Computed values

Ni3CaO5(10-1) slab (space group P21/m, no. 11)
functional: r2SCAN
work function: 3.83 eV

CaMgNi2H6 (space group Fm-3m)
functional: phonons alone in PBEsol, at 300 K
mean free path of electrons at 300 K: 23.4 nm